DFT results

Crystal & Symmetry & Method & Calculated energy gap [eV] \\
\hline
Cr2 Gd1 O6 Sb1 & Pc & HSE & 3.37 \\